Q: What does r²SCAN give for Mn3AsN (P-4m2)?
A: The max. atomic moment is 3.73 μ_B, the saturation magnetic polarisation Js is 0.00 T, the Fermi-level spin polarization magnitude is 0.0 % and the energy by which FM order is favored over the best competing order is -367 meV per magnetic atom.